Simulation summary

PET-OMAD-S (machine-learned potential) run on HfSc2Ru2Ga (space group No. 139) finished: atomic volume = 17 Å³ per atom
HISS run on CsNaTe (space group P4/nmm), (100) surface, 7.9 Å film finished: theoretical minimum direct energy gap = 2.516 eV
r2SCAN+SOC run on Nb5Ga4 (space group No. 193), point defect Si_Ga (9-fold site), 1 in 16 (remark: doubtful: it includes the strain energy of another functional's geometry) finished: ΔE_sub = -0.6 eV
SevenNet-0 (machine-learned potential) run on InGa6P3Sb4 (space group No. 8), point defect In_P^{0} (site 2 of 3), 42-atom cell, from the pure elements finished: E_f = 1.3 eV